DFT results

bare tetragonal SrTiO3(001), SrO-ended, ordered monolayer of the thiol C8H18S (R-SH → RS* + H*, R = octyl, H* on a surface anion), 3.3 molecules per nm², 1 per cell; r2SCAN+rVV10 on rev-vdW-DF2 geometries (remark: not checked against measurements); energy change per molecule on reaction of the gas with the uncoated surface (negative if energy is released): -2.03 eV
adsorbate-free AlN(10$\bar{1}$0), ordered monolayer of the sulfonic acid C4H10O3S (R-SO3H → RSO3* + H*, R = butyl, H* on a surface anion), 2.59 molecules per nm², 2 per cell; rev-vdW-DF2 (remark: not checked against measurements); energy change per molecule on reaction of the gas with the uncoated surface (negative if energy is released): -5.18 eV; areal reaction energy ΔE/A (uncoated surface and gas as reference, ΔE < 0 favorable): -13.4 eV/nm²
bare (110)-oriented tantalum surface, ordered monolayer of the alkyne C8H6 (R-C≡CH → RCC* + ½ H2, R = phenyl), 5.21 molecules per nm², 2 per cell; rev-vdW-DF2 (remark: not checked against measurements); energy change per molecule on reaction of the gas with the uncoated surface (negative if energy is released): -3.81 eV; areal reaction energy ΔE/A (uncoated surface and gas as reference, ΔE < 0 favorable): -19.9 eV/nm²; Φ$_{bare}$: 5.00 eV
bare (111)-oriented iridium surface, ordered monolayer of the thiol C11H24OS (R-SH → RS* + ½ H2, R = 11-hydroxyundecyl), 4.49 molecules per nm², 2 per cell; r2SCAN+rVV10 on rev-vdW-DF2 geometries (remark: not checked against measurements; a thicker slab probably binds a little more strongly); energy change per molecule on reaction of the gas with the uncoated surface (negative if energy is released): -2.87 eV
clean rutile SnO$_{2}$ (110) surface, ordered monolayer of the amine C10H6F17N (R-NH2 → RNH2*, R = 1H,1H,2H,2H-perfluorodecyl), 1.86 molecules per nm², 2 per cell; BEEF-vdW on rev-vdW-DF2 geometries (remark: not checked against measurements; sensitive to the slab's thickness); energy change per molecule on reaction of the gas with the uncoated surface (negative if energy is released): -2.31 eV
uncoated wurtzite-phase ZnO (10$\bar{1}$0), ordered monolayer of the carboxylic acid C13H23F3O2 (R-COOH → RCOO* + H*, R = 12,12,12-trifluorododecyl, H* on a surface anion), 2.98 molecules per nm², 1 per cell; optB88-vdW on rev-vdW-DF2 geometries (remark: not checked against measurements); energy change per molecule on reaction of the gas with the uncoated surface (negative if energy is released): -3.78 eV
adsorbate-free NiAl(110), ordered monolayer of the carboxylic acid C13H23F3O2 (R-COOH → RCOO* + ½ H2, R = 12,12,12-trifluorododecyl), 2.89 molecules per nm², 1 per cell; r2SCAN+rVV10 on rev-vdW-DF2 geometries (remark: not checked against measurements); energy change per molecule on reaction of the gas with the uncoated surface (negative if energy is released): -2.47 eV; Φ$_{bare}$: 4.88 eV
bare Ag(111), ordered monolayer of the phosphonic acid C6H7O3P (R-PO(OH)2 → RPO3H* + ½ H2, R = phenyl), 3.47 molecules per nm², 1 per cell; r2SCAN+rVV10 on rev-vdW-DF2 geometries (remark: not checked against measurements); energy change per molecule on reaction of the gas with the uncoated surface (negative if energy is released): -1.62 eV; Φ$_{bare}$: 4.57 eV